Q: What does optB88-vdW//rev-vdW-DF2 give for the decomposition of surface-bound SiHCl3 to surface-bound SiHCl2 and Cl on Si-terminated NiSi2(111) bearing an Cl precoverage of 8.7 per nm² (1.15 nm² cell) (remark: the same calculation in rev-vdW-DF2 missed its lab check on clean surfaces' barriers; the barrier may be too high, as the path starts above the reactants' lowest state; the surface itself rearranges; the layer rearranges into a higher form than its reference, and a lower one may exist)?
A: The energy of the transition state relative to the gas-phase reactant is 2.45 eV.

Task: estimate the harmonic transition-state theory on optB88-vdW//rev-vdW-DF2 result for the reaction Co(CH3CH(CH2)CH3)(tmeda)Cl* → Co(tmeda)Cl* + CH3CH(CH2)CH3* on Al/Co-terminated CoAl(110) (tmeda: tetramethylethylenediamine) (remark: the same calculation in rev-vdW-DF2 missed its lab check on barriers; no saddle was found on the path; further bonds break past the saddle).
Answer: log10 of the backward rate constant in s⁻¹ (300 °C, per site at unit coverages) 7.4

Task: estimate the r²SCAN result for V_Si-P_Si in ZrSiO4 (zirconium orthosilicate) (I41/amd) (charge -3).
Answer: Bader charge of O (one atom 4.3 Å from the defect's centre) -1.49 e

Task: estimate the r2SCAN+rVV10 result for the etch step (*Ge)(*GeCl)(*Si)SiCl + H(g) → Si-H-Ge, with the radical bridging the two atoms whose bond has parted (H• breaking the Si-Ge back bond, from the Si side) on Si0.5Ge0.5(100)-(2×1) slab with every dimer atom bonded to a single Cl (1.22 nm² cell) (remark: not checked against measurements; one random arrangement of the alloy).
Answer: adsorption energy before reaction (negative if bound) -0.07 eV

Q: What does r2SCAN+rVV10 give for a NiAl(001)/PbZr0.5Ti0.5O3(001)/NiAl(001) capacitor (P4mm film, Ni-terminated electrodes) under short-circuit boundary conditions (16 cation planes thick, ending in (Zr,Ti)O2 below and PbO above, ordered alloy, CsCl-type NiAl strained to fit the film, abrupt single-domain model, polarized toward the top interface) (remark: the same calculation in HSE06 missed its lab check)?
A: The electron barrier (interface that the polarization points away from) is 1.39 eV, the electron barrier (interface that the polarization points toward) is 0.73 eV, the hole barrier (interface that the polarization points away from) is 1.42 eV and the hole barrier (interface that the polarization points toward) is 2.09 eV.

Q: What does HSE06 give for the Si_C defect near the SiO2/4H-SiC interface, polar-face model 3 (5.8 Å into the 4H-SiC from interface 2, the C face, (000-1), of 4H-SiC against SiO2, at a site bonded to 4 Si, Fermi level at the VBM of 4H-SiC, against Si and graphite) (remark: one site in one model; not checked against measurements)?
A: The formation energy (charge +2) is 4.35 eV, the formation energy (charge +1) is 4.11 eV and the formation energy (charge 0) is 4.44 eV.

Q: What does RPBE//rev-vdW-DF2 give for CH3N(a) → CH2N(a) + H(a) on the Al-terminated (100) face of NiAl (remark: not checked against measurements)?
A: The reaction energy (each species adsorbed separately) is 0.09 eV.

Task: estimate the r2SCAN+rVV10 result for zb-ZnS:Cd with Cd on 41.7% of cation sites (stress-free, one quasi-random Zn28Cd20S48 cell) (remark: not checked against measurements).
Answer: lattice constant a 5.564 Å

Q: What does ωB97M-V/C-PCM//B3LYP-D4 give for acid hydrolysis of the Si–O bond in the low-k organosilicate cluster model Si(CH3)(OH)2-OSiH3 by aqueous H3O⁺ (4 further explicit waters, etchant at 1 mol/L, associative path) (remark: this method missed its lab check; probably too high, as the hydronium must stay beside the bond)?
A: The Gibbs energy barrier at 25 °C (largest rise from the reactants or any minimum reached first) is 83.1 kJ/mol and the log10 of the Eyring rate per bond in s⁻¹ (25 °C, 1 mol/L of etchant) is -1.8.

Q: What does r²SCAN give for an In atom (bonded to 5 O; 3.99 Å from the defect) at an O vacancy with one H 3.8 Å away (charge -1; as H on metal; the missing O was bonded to 3 In and 1 Zn; the metals nearest to the vacant site are Zn at 1.8 Å, In at 1.8 Å, In at 2.2 Å, Zn at 2.9 Å and In at 3.2 Å) in amorphous indium-zinc oxide (2:1 In:Zn) (remark: not checked against measurements; a learned potential made the glass; it may ionize in a larger cell; metals trap two of the electrons, and in HSE06 such forms are almost never as stable as charge +1; without the cell's charged background, about 0.2 eV higher per unit of positive charge; with the core hole its sign may differ)?
A: The initial-state In 1s binding-energy shift (relative to its element's mean in the defect-free film) is -0.16 eV and the initial-state In 1s binding-energy shift (relative to the same atom without the defect) is 0.09 eV.

Q: What does r2SCAN+rVV10 give for the Pb_Cd defect in magnesium cadmium telluride Mg3CdTe4 (P-43m) (an ordered alloy)?
A: The Bader charge of the Pb atom (defect charge +2) is 0.70 e, the Bader charge of the Pb atom (defect charge +1) is 0.71 e and the Bader charge of the Pb atom (defect charge 0) is 0.73 e.

Task: estimate the PBEsol ΔSCF on r2SCAN+rVV10 geometries result for a surface Ga atom (bonded to 3 As, and to C of the adsorbate; 0.5 Å below the adsorbate-free surface's top heavy atom) beside intact adsorbed CO on clean GaAs(110) slab (coverage 0.74 per nm²) (remark: its lab check passed, but had no case like this; its calibration, in a metal, may not carry over).
Answer: core-level Ga 2p3/2 binding energy (from the vacuum level of the adsorbate-free surface, calibrated to one measured line) 1121.95 eV